1. PbBiSe2F (space group P4/nmm): SevenNet-l3i5 (machine-learned potential) shear modulus (Hill average) 15.27 GPa, Young's modulus (Hill average) 41.13 GPa, elastic constant C11 78.52 GPa, elastic constant C12 45.68 GPa, elastic constant C13 27.92 GPa, elastic constant C33 54.98 GPa
2. CdAl2SnO6 (space group P-3m1), -2% biaxial strain in the (0001) plane: r²SCAN+D3(BJ) volume 12 Å³ per atom
3. AlSiSb (space group P3m1), +1.5% biaxial strain in the (11-20) plane: DFT (PBEsol) energy relative to the unstrained cell 4.434 meV/atom, mean in-plane stress, positive in tension 1.848 GPa
4. C6H10INO2 (space group P-1), at 2 GPa: rVV10 (remark: doubtful) electron effective mass 3.06 electron masses
5. CaMgCu2Sb2 (space group P-3m1): MACE-MPA-0 (machine-learned potential) bulk modulus 54 GPa
6. SrMgZn2Ga2 (space group P-3m1): PET-OMat-S (machine-learned potential) shear modulus (Hill average) 22.18 GPa, Young's modulus (Hill average) 56.90 GPa, elastic constant C11 89.20 GPa, elastic constant C12 29.42 GPa, elastic constant C13 25.39 GPa, elastic constant C33 61.05 GPa
7. Mn7Cr (space group I4/mmm): MACE-MPA-0 (machine-learned potential) shear modulus (Hill average) 73.45 GPa, Young's modulus (Hill average) 172.1 GPa, elastic constant C11 218.9 GPa, elastic constant C12 -23.00 GPa, elastic constant C13 63.28 GPa, elastic constant C33 141.8 GPa
8. Ba3ZnAs2O (space group P4/mmm), at 2 GPa: DFT-LDA (remark: doubtful: the gap is so narrow that the bands may be crossed or inverted) calculated band gap 0.0 eV